Simulation summary

When the (11-20) surface of K5Cl3Br2 (R-3m) (4.5 Å film) is calculated with PBEsol, the IP is 5.88 eV.